According to r2SCAN+rVV10 shifted to the HSE06 gap, Tl$_2$Ag$_2$ZrSe$_4$ (C2/m, No. 12) has a refractive index at long wavelengths of 3.29, an electronic permittivity of 10.8, a refractive index at 589 nm of 4.35, a birefringence at long wavelengths of 0.286, a birefringence at 589 nm of 1.244 and an onset of direct absorption at 1 per μm of 1.12 eV.
According to r2SCAN shifted to the HSE06 gap, Sr3Sc2TeO9 (P-3m1) has a refractive index at long wavelengths of 1.92, an electronic permittivity of 3.67, a refractive index at 589 nm of 1.95, a birefringence at long wavelengths of 0.004, a birefringence at 589 nm of 0.004 and a Abbe number of 42.
According to r2SCAN shifted to the HSE06 gap, pyrochlore gadolinium hafnate has a refractive index at long wavelengths of 2.02, an electronic permittivity of 4.08, a refractive index at 589 nm of 2.05, a Abbe number of 44, an onset of direct absorption at 1 per μm of 5.58 eV and a theoretical onset above band gap of 0.58 eV.
According to r2SCAN+rVV10 shifted to the HSE06 gap, Tb4OsCl4 (C2/c) has a refractive index at long wavelengths of 2.88, an electronic permittivity of 8.28, a refractive index at 589 nm of 3.51, a birefringence at long wavelengths of 0.167, a birefringence at 589 nm of 0.886 and an onset of direct absorption at 1 per μm of 1.48 eV.
According to r2SCAN+rVV10 shifted to the HSE06 gap, RbAg2YCl6 (R3) has a refractive index at long wavelengths of 1.79, an electronic permittivity of 3.22, a refractive index at 589 nm of 1.83, a birefringence at long wavelengths of 0.006, a birefringence at 589 nm of 0.007 and a Abbe number of 33.
According to r2SCAN+rVV10 shifted to the HSE06 gap, Mn$_2$Ga$_2$Se$_5$ (P$\bar{3}$m1, No. 164) has a refractive index at long wavelengths of 2.77, an electronic permittivity of 7.65, a refractive index at 589 nm of 3.08, a birefringence at long wavelengths of 0.196, a birefringence at 589 nm of 0.453 and an onset of direct absorption at 1 per μm of 1.63 eV.
At the r2SCAN shifted to the HSE06 gap level, CaZnOSe (Pca2$_1$, No. 29) shows a refractive index at long wavelengths of 2.18, an electronic permittivity of 4.75, a refractive index at 589 nm of 2.28, a birefringence at long wavelengths of 0.088, a birefringence at 589 nm of 0.110 and a Abbe number of 15.
At the r2SCAN+rVV10 shifted to the HSE06 gap level, Tb2SiI2 (P-3m1) shows a refractive index at long wavelengths of 3.69, an electronic permittivity of 13.6, a refractive index at 589 nm of 2.33, a birefringence at long wavelengths of 1.214, a birefringence at 589 nm of 1.552 and an onset of direct absorption at 1 per μm of 0.74 eV.
According to r2SCAN shifted to the HSE06 gap, BaSm2Ti3O10 (Cmcm) has a refractive index at long wavelengths of 2.14, an electronic permittivity of 4.59, a refractive index at 589 nm of 2.20, a birefringence at long wavelengths of 0.041, a birefringence at 589 nm of 0.041 and a Abbe number of 26.
According to r2SCAN shifted to the HSE06 gap, adolfpateraite (KUO$_2$(SO$_4$)(OH)·H$_2$O) has a refractive index at long wavelengths of 1.68, an electronic permittivity of 2.82, a refractive index at 589 nm of 1.70, a birefringence at long wavelengths of 0.119, a birefringence at 589 nm of 0.117 and a Abbe number of 39.
According to r2SCAN+rVV10 shifted to the HSE06 gap, Cs$_3$Re$_2$NCl$_{10}$ (I4/mmm, No. 139) has a refractive index at long wavelengths of 1.95, an electronic permittivity of 3.79, a refractive index at 589 nm of 2.07, a birefringence at long wavelengths of 0.189, a birefringence at 589 nm of 0.282 and an onset of direct absorption at 1 per μm of 2.32 eV.
At the r2SCAN+rVV10 shifted to the HSE06 gap level, C$_8$H$_{12}$I$_2$ (C2/c, No. 15) shows a refractive index at long wavelengths of 1.84, an electronic permittivity of 3.39, a refractive index at 589 nm of 1.90, a birefringence at long wavelengths of 0.121, a birefringence at 589 nm of 0.147 and a Abbe number of 20.
According to r2SCAN shifted to the HSE06 gap, Li$_2$EuYF$_8$ (I$\bar{4}$, No. 82) has a refractive index at long wavelengths of 1.45, an electronic permittivity of 2.09, a refractive index at 589 nm of 1.45, a birefringence at long wavelengths of 0.015, a birefringence at 589 nm of 0.015 and a Abbe number of 130.
According to r2SCAN shifted to the HSE06 gap, BiZnF$_5$ (C2/c, No. 15) has a refractive index at long wavelengths of 1.61, an electronic permittivity of 2.60, a refractive index at 589 nm of 1.64, a birefringence at long wavelengths of 0.025, a birefringence at 589 nm of 0.024 and a Abbe number of 37.
At the r2SCAN shifted to the HSE06 gap level, Y$_4$O$_4$Te$_3$ (Amm2, No. 38) shows a refractive index at long wavelengths of 3.28, an electronic permittivity of 10.8, a birefringence at long wavelengths of 2.025, a birefringence at 589 nm of 0.667, an onset of direct absorption at 1 per μm of 1.61 eV and a theoretical onset above band gap of 0.54 eV.
At the r2SCAN shifted to the HSE06 gap level, CaY2O4 (Cmcm) shows a refractive index at long wavelengths of 1.90, an electronic permittivity of 3.62, a refractive index at 589 nm of 1.93, a birefringence at long wavelengths of 0.062, a birefringence at 589 nm of 0.067 and a Abbe number of 43.
At the r2SCAN+rVV10 shifted to the HSE06 gap level, CsAgMgBr$_4$ (P2$_1$/m, No. 11) shows a refractive index at long wavelengths of 1.80, an electronic permittivity of 3.23, a refractive index at 589 nm of 1.83, a birefringence at long wavelengths of 0.033, a birefringence at 589 nm of 0.036 and a Abbe number of 32.
According to r2SCAN+rVV10 shifted to the HSE06 gap, Th$_2$CBr$_3$ (C2/m, No. 12) has a refractive index at long wavelengths of 2.81, an electronic permittivity of 7.87, a refractive index at 589 nm of 2.17, a birefringence at long wavelengths of 0.155, a birefringence at 589 nm of 0.657 and an onset of direct absorption at 1 per μm of 0.84 eV.
According to r2SCAN+rVV10 shifted to the HSE06 gap, LaAg3Se3 (R-3) has a refractive index at long wavelengths of 2.78, an electronic permittivity of 7.71, a refractive index at 589 nm of 3.18, a birefringence at long wavelengths of 0.069, a birefringence at 589 nm of 0.282 and an onset of direct absorption at 1 per μm of 1.90 eV.
At the r2SCAN+rVV10 shifted to the HSE06 gap level, UCs$_{2}$S$_{2}$F$_{2}$ (C2/m, no. 12) shows a refractive index at long wavelengths of 1.87, an electronic permittivity of 3.49, a refractive index at 589 nm of 1.92, a birefringence at long wavelengths of 0.269, a birefringence at 589 nm of 0.326 and a Abbe number of 21.
According to r2SCAN+rVV10 shifted to the HSE06 gap, C$_7$H$_6$BrCl (Pna2$_1$, No. 33) has a refractive index at long wavelengths of 1.80, an electronic permittivity of 3.24, a refractive index at 589 nm of 1.85, a birefringence at long wavelengths of 0.227, a birefringence at 589 nm of 0.259 and a Abbe number of 23.
At the r2SCAN+rVV10 shifted to the HSE06 gap level, CuGa$_6$Sb$_7$Te$_8$Cl$_{24}$ (P$\bar{1}$, No. 2) shows a refractive index at long wavelengths of 2.35, an electronic permittivity of 5.51, a refractive index at 589 nm of 2.63, a birefringence at long wavelengths of 0.069, a birefringence at 589 nm of 0.334 and an onset of direct absorption at 1 per μm of 2.02 eV.
According to r2SCAN+rVV10 shifted to the HSE06 gap, RbBiZnS$_3$ (P2$_1$/m, No. 11) has a refractive index at long wavelengths of 2.43, an electronic permittivity of 5.90, a refractive index at 589 nm of 2.61, a birefringence at long wavelengths of 0.240, a birefringence at 589 nm of 0.329 and a Abbe number of 9.6.
At the r2SCAN+rVV10 shifted to the HSE06 gap level, Sb$_2$AsS$_2$ (C2/m, No. 12) shows a refractive index at long wavelengths of 3.79, an electronic permittivity of 14.4, a refractive index at 589 nm of 4.36, a birefringence at long wavelengths of 0.306, a birefringence at 589 nm of 1.150 and an onset of direct absorption at 1 per μm of 0.90 eV.
At the r2SCAN shifted to the HSE06 gap level, Na$_3$Ag$_5$Cl$_8$ (R$\bar{3}$m, No. 166) shows a refractive index at long wavelengths of 1.86, an electronic permittivity of 3.48, a refractive index at 589 nm of 1.90, a birefringence at long wavelengths of 0.005, a birefringence at 589 nm of 0.006 and a Abbe number of 33.
At the r2SCAN shifted to the HSE06 gap level, Al$_2$(Se$_2$O$_5$)(SeO$_3$)$_2$ (Pc, No. 7) shows a refractive index at long wavelengths of 1.85, an electronic permittivity of 3.42, a refractive index at 589 nm of 1.88, a birefringence at long wavelengths of 0.102, a birefringence at 589 nm of 0.113 and a Abbe number of 34.
At the r2SCAN shifted to the HSE06 gap level, monazite praseodymium phosphate shows a refractive index at long wavelengths of 1.78, an electronic permittivity of 3.17, a refractive index at 589 nm of 1.80, a birefringence at long wavelengths of 0.051, a birefringence at 589 nm of 0.054 and a Abbe number of 65.
According to r2SCAN+rVV10 shifted to the HSE06 gap, TlAuThTe3 (Cmcm) has a refractive index at long wavelengths of 3.33, an electronic permittivity of 11.1, a refractive index at 589 nm of 4.22, a birefringence at long wavelengths of 0.155, a birefringence at 589 nm of 0.305 and an onset of direct absorption at 1 per μm of 1.79 eV.
According to r2SCAN shifted to the HSE06 gap, KPaOS2 (P4/mmm) has a refractive index at long wavelengths of 2.33, an electronic permittivity of 5.43, a refractive index at 589 nm of 2.58, a birefringence at long wavelengths of 0.395, a birefringence at 589 nm of 0.634 and an onset of direct absorption at 1 per μm of 2.45 eV.
According to r2SCAN+rVV10 shifted to the HSE06 gap, NaTlHgS2 (C2/m) has a refractive index at long wavelengths of 2.63, an electronic permittivity of 6.92, a refractive index at 589 nm of 3.35, a birefringence at long wavelengths of 0.439, a birefringence at 589 nm of 1.198 and an onset of direct absorption at 1 per μm of 1.86 eV.
At the r2SCAN+rVV10 shifted to the HSE06 gap level, K$_3$CdIn$_3$Br$_8$ (R$\bar{3}$m, No. 166) shows a refractive index at long wavelengths of 1.90, an electronic permittivity of 3.61, a refractive index at 589 nm of 1.98, a birefringence at long wavelengths of 0.047, a birefringence at 589 nm of 0.055 and a Abbe number of 16.
At the r2SCAN shifted to the HSE06 gap level, ordered Rb$_{1.5}$Li$_{0.5}$PuO$_3$ (C2/m, No. 12) shows a refractive index at long wavelengths of 1.92, an electronic permittivity of 3.69, a refractive index at 589 nm of 2.00, a birefringence at long wavelengths of 0.184, a birefringence at 589 nm of 0.259 and a Abbe number of 12.